Computed values

Formula, Case, Functional, Remark, Result
AlHI2* → AlHI* + I* on θ-CuAl2(101) (Al/Cu-terminated), -, harmonic transition-state theory on rev-vdW-DF2, this method missed its lab check on barriers, "log10(k1/s⁻¹), forward step, T = 200 °C 12.3; log10(k1/s⁻¹), forward step, T = 300 °C 12.3; log10(k1/s⁻¹), forward step, T = 400 °C 12.3; log10 of the backward rate constant in site⁻¹ s⁻¹ at 300 °C and unit coverages 11.5; log10 of the reactive uptake coefficient per gas-surface collision at T = 300 °C 0.0"
Pt(111) (clean surface), "ordered monolayer of the phosphonic acid C8H19O3P (R-PO(OH)2 → RPO3* + H2, R = octyl), 5 molecules per nm², 1 per cell", BEEF-vdW on rev-vdW-DF2 geometries, this kind of calculation missed its lab check; such changes were mostly too negative, ΔWF upon coating -1.53 eV
amorphous gallium-zinc oxide (1:1 Ga:Zn), "Zn atom (bonded to 4 O; 3.50 Å from the defect) at an O vacancy holding two H (charge 0; as two H on metals; the missing O was bonded to 2 Ga and 1 Zn; nearest metals Ga at 1.8 Å, Ga at 1.9 Å, Zn at 2.4 Å, Zn at 2.6 Å and Ga at 3.4 Å)", LAK on r2SCAN geometries, such values missed their lab check; a learned potential made the glass; includes a lasting rearrangement of the glass, C_Q(⁶⁷Zn) 14.3 MHz
a 6-layer stack of WS2 in AbA BcB AbA BcB CaC AbA stacking, "sites lettered from the bottom, anions in capitals", optB86b-vdW, not checked against measurements, calculated VBM–CBM gap 1.1 eV